Calculated properties

| compound | symmetry | functional | remark | ions' part of the Pockels coefficient (r33) [pm/V] | ions' part of the Pockels coefficient (r13) [pm/V] | ions' part of the Pockels coefficient (r23) [pm/V] | ions' part of the Pockels coefficient (r51) [pm/V] | ions' part of the Pockels coefficient (r42) [pm/V] |
|---|---|---|---|---|---|---|---|---|
| SnB4S7 | Pmn2_1 | r2SCAN | signs depend on the cell's orientation | 2.77 | 0.18 | -0.09 | 0.68 | 0.71 |